Computed values

According to rSCAN, cubic FePtPd2 [#225] has a net spin moment of 1.03 Bohr magnetons per atom.
According to r2SCAN+rVV10, rhombohedral PbMg4SeTe4 [#160] has a calculated minimum direct band gap of 1.811 eV.
According to PET-OMat-S (machine-learned potential), a nanosheet of CuBr has a mean in-plane stiffness (2D Young's modulus) of 23.34 N/m.
At the PET-OMat-S (machine-learned potential) level, trigonal ordered Si0.5Ge0.5 [#164] ((11-20) in-plane biaxial strain of +0.8%) shows an energy difference ΔE with respect to the unstrained lattice of 1.443 meV/atom and an average in-plane stress (tensile positive) of 1.321 GPa.
At the r²SCAN level, LaBiAl2O6 [P42/mcm] shows a direction-averaged hole mass mh (harmonic mean) of 0.958 m_0.
At the GGA-PBE level, rhombohedral Zr3Co8Al [#160] shows an atomic volume of 13.3 Å^3/atom.
According to GGA-PBE, AgBiO2 [R-3m] has a lowest optical phonon frequency at Γ (imaginary shown as negative) of 36.11 cm-1.
At the GGA-PBE level, monoclinic RuCo3Si8 [#12] (at a pressure of 5 GPa) shows an atomic volume of 13.1 Å^3/atom.